Simulation summary

Compound, Case, Method, Remark, "Integrated IR absorption intensity per cell, summed over both in-plane polarisations [km/mol]"
(101) surface of α-cristobalite SiO2 with 4.9 Q³ silanols/nm², "band of the bend of OH bonded to Si (mixed with the Si-O stretch of OH bonded to Si; one mode per cell) at the reacting site before the step O-Hf(C5H5)(NMe2)(OH)* + H2O → O-Hf(C5H5)(OH)2* + HNMe2 (earlier: HfCp(NMe2)3 binds at O-H and loses NMe2 as HNMe2, then H2O replaces the grafted group's NMe2 with OH, releasing HNMe2), 1.6 nm² supercell", DFT (PBEsol), "not checked against measurements; rough, from few k-points", 200